1. IrTa (Pmma), crystal structure from r²SCAN, cell edges b, c, a in order of increasing length: r2SCAN + Boltzmann transport with a constant relaxation time (remark: this method missed its lab check on Hall coefficients for a constant mean free path; a component's sign depends on the scattering that is assumed) ordinary RH (B ∥ a, B → 0, 295 K) 0.840 ×10⁻¹⁰ m³/C, ordinary Hall effect (OHE) coefficient in a weak b-axis magnetic field at 295 K (negative for electrons) 1.10 ×10⁻¹⁰ m³/C, 295 K low-field ordinary Hall coefficient (B along c, electrons negative, holes positive) 0.935 ×10⁻¹⁰ m³/C, directionally averaged low-field Hall coefficient R0 at T = 295 K 0.959 ×10⁻¹⁰ m³/C
2. alpha-ThSi2-type lanthanum disilicide, crystal structure from r2SCAN: PBEsol + Boltzmann transport with a constant mean free path (remark: the same calculation in r2SCAN missed its lab check) ordinary RH (B ∥ a, B → 0, 295 K) -3.14 ×10⁻¹⁰ m³/C, 295 K low-field ordinary Hall coefficient (B along c, electrons negative, holes positive) 1.95 ×10⁻¹⁰ m³/C, directionally averaged low-field Hall coefficient R0 at T = 295 K -1.44 ×10⁻¹⁰ m³/C
3. NiMoP2 (P63/mmc), crystal structure from r2SCAN: LAK + Boltzmann transport with a constant mean free path (remark: the same calculation in r2SCAN missed its lab check; the mean Hall coefficient's sign depends on the scattering that is assumed) ordinary RH (B ∥ a, B → 0, 295 K) 2.87 ×10⁻¹⁰ m³/C, 295 K low-field ordinary Hall coefficient (B along c, electrons negative, holes positive) -11.1 ×10⁻¹⁰ m³/C, directionally averaged low-field Hall coefficient R0 at T = 295 K -1.78 ×10⁻¹⁰ m³/C
4. IrTaSi (Pnma), r2SCAN-relaxed structure, b < a < c: r2SCAN + SOC + Boltzmann transport with a constant mean free path (remark: the same calculation in r2SCAN missed its lab check; a component's sign depends on the scattering that is assumed) ordinary RH (B ∥ a, B → 0, 295 K) 3.06 ×10⁻¹⁰ m³/C, ordinary Hall effect (OHE) coefficient in a weak b-axis magnetic field at 295 K (negative for electrons) 3.82 ×10⁻¹⁰ m³/C, 295 K low-field ordinary Hall coefficient (B along c, electrons negative, holes positive) -19.8 ×10⁻¹⁰ m³/C, directionally averaged low-field Hall coefficient R0 at T = 295 K -4.30 ×10⁻¹⁰ m³/C
5. LaPdSn2 (Cmcm), r2SCAN structure, axes a < c < b: LAK + Boltzmann transport with a constant relaxation time (remark: the same calculation in r2SCAN missed its lab check on Hall coefficients for a constant mean free path; a component's sign depends on the scattering that is assumed; so anisotropic that a polycrystal's value can lie far from the mean) ordinary RH (B ∥ a, B → 0, 295 K) 7.52 ×10⁻¹⁰ m³/C, ordinary Hall effect (OHE) coefficient in a weak b-axis magnetic field at 295 K (negative for electrons) 0.555 ×10⁻¹⁰ m³/C, 295 K low-field ordinary Hall coefficient (B along c, electrons negative, holes positive) 0.589 ×10⁻¹⁰ m³/C, directionally averaged low-field Hall coefficient R0 at T = 295 K 2.89 ×10⁻¹⁰ m³/C
6. covellite copper monosulfide, crystal structure from r2SCAN: HSE06 + Boltzmann transport with a constant relaxation time (remark: the same calculation in r2SCAN missed its lab check on Hall coefficients for a constant mean free path; so anisotropic that a polycrystal's value can lie far from the mean) ordinary RH (B ∥ a, B → 0, 295 K) 4.07 ×10⁻¹⁰ m³/C, 295 K low-field ordinary Hall coefficient (B along c, electrons negative, holes positive) 6.69 ×10⁻¹⁰ m³/C, directionally averaged low-field Hall coefficient R0 at T = 295 K 4.94 ×10⁻¹⁰ m³/C
7. epsilon-cobalt monosilicide, crystal structure from r2SCAN: LAK + Boltzmann transport with a constant mean free path (remark: the same calculation in r2SCAN missed its lab check; may not be converged) low-field Hall coefficient R0 at T = 295 K -29.3 ×10⁻¹⁰ m³/C
8. InTi2C MAX phase, crystal structure from r2SCAN: PBEsol + Boltzmann transport with a constant relaxation time (remark: the same calculation in r2SCAN missed its lab check on Hall coefficients for a constant mean free path; the mean Hall coefficient's sign depends on the scattering that is assumed; so anisotropic that a polycrystal's value can lie far from the mean) ordinary RH (B ∥ a, B → 0, 295 K) -5.71 ×10⁻¹⁰ m³/C, 295 K low-field ordinary Hall coefficient (B along c, electrons negative, holes positive) 1.47 ×10⁻¹⁰ m³/C, directionally averaged low-field Hall coefficient R0 at T = 295 K -3.32 ×10⁻¹⁰ m³/C
9. Sn3PtBa (I4mm), crystal structure from r2SCAN: r2SCAN + Boltzmann transport with a constant mean free path (remark: this method missed its lab check; the bands' parts of the mean Hall coefficient nearly cancel, so unequal scattering could change even its sign) ordinary RH (B ∥ a, B → 0, 295 K) 0.420 ×10⁻¹⁰ m³/C, 295 K low-field ordinary Hall coefficient (B along c, electrons negative, holes positive) 7.09 ×10⁻¹⁰ m³/C, directionally averaged low-field Hall coefficient R0 at T = 295 K 2.64 ×10⁻¹⁰ m³/C
10. antifluorite dirhodium phosphide, crystal structure from r2SCAN: r2SCAN + SOC + Boltzmann transport with a constant relaxation time (remark: the same calculation in r2SCAN missed its lab check on Hall coefficients for a constant mean free path) low-field Hall coefficient R0 at T = 295 K 1.91 ×10⁻¹⁰ m³/C
11. LaPdHg (P-62m), r2SCAN structure: HSE06 + Boltzmann transport with a constant mean free path (remark: the same calculation in r2SCAN missed its lab check) ordinary RH (B ∥ a, B → 0, 295 K) 0.896 ×10⁻¹⁰ m³/C, 295 K low-field ordinary Hall coefficient (B along c, electrons negative, holes positive) -2.44 ×10⁻¹⁰ m³/C, directionally averaged low-field Hall coefficient R0 at T = 295 K -0.214 ×10⁻¹⁰ m³/C
12. TaInS2 (P63/mmc), crystal structure from r2SCAN: HSE06 + Boltzmann transport with a constant relaxation time (remark: the same calculation in r2SCAN missed its lab check on Hall coefficients for a constant mean free path; without dispersion, so weakly bound layers or chains may lie too far apart; so anisotropic that a polycrystal's value can lie far from the mean) ordinary RH (B ∥ a, B → 0, 295 K) 1.31 ×10⁻¹⁰ m³/C, 295 K low-field ordinary Hall coefficient (B along c, electrons negative, holes positive) -2.54 ×10⁻¹⁰ m³/C, directionally averaged low-field Hall coefficient R0 at T = 295 K 0.030 ×10⁻¹⁰ m³/C
13. PbPdY (P-62m), crystal structure from r2SCAN: r2SCAN + SOC + Boltzmann transport with a constant relaxation time (remark: the same calculation in r2SCAN missed its lab check on Hall coefficients for a constant mean free path; so anisotropic that a polycrystal's value can lie far from the mean) ordinary RH (B ∥ a, B → 0, 295 K) -2.36 ×10⁻¹⁰ m³/C, 295 K low-field ordinary Hall coefficient (B along c, electrons negative, holes positive) 15.8 ×10⁻¹⁰ m³/C, directionally averaged low-field Hall coefficient R0 at T = 295 K 3.69 ×10⁻¹⁰ m³/C
14. RhLi4H5 (I4/mmm), crystal structure from r2SCAN: PBEsol + Boltzmann transport with a constant relaxation time (remark: the same calculation in r2SCAN missed its lab check on Hall coefficients for a constant mean free path) ordinary RH (B ∥ a, B → 0, 295 K) -0.627 ×10⁻¹⁰ m³/C, 295 K low-field ordinary Hall coefficient (B along c, electrons negative, holes positive) -5.38 ×10⁻¹⁰ m³/C, directionally averaged low-field Hall coefficient R0 at T = 295 K -2.21 ×10⁻¹⁰ m³/C
15. AlCuPt2 (P4/mmm), crystal structure from r2SCAN: HSE06 + Boltzmann transport with a constant relaxation time (remark: the same calculation in r2SCAN missed its lab check on Hall coefficients for a constant mean free path) ordinary RH (B ∥ a, B → 0, 295 K) 2.23 ×10⁻¹⁰ m³/C, 295 K low-field ordinary Hall coefficient (B along c, electrons negative, holes positive) 8.36 ×10⁻¹⁰ m³/C, directionally averaged low-field Hall coefficient R0 at T = 295 K 4.28 ×10⁻¹⁰ m³/C
16. Mo6InSe8 Chevrel phase, crystal structure from r2SCAN: PBEsol + Boltzmann transport with a constant relaxation time (remark: the same calculation in r2SCAN missed its lab check on Hall coefficients for a constant mean free path; a component's sign depends on the scattering that is assumed) ordinary RH (B ∥ a, B → 0, 295 K) -12.6 ×10⁻¹⁰ m³/C, 295 K low-field ordinary Hall coefficient (B along c, electrons negative, holes positive) -11.1 ×10⁻¹⁰ m³/C, directionally averaged low-field Hall coefficient R0 at T = 295 K -12.1 ×10⁻¹⁰ m³/C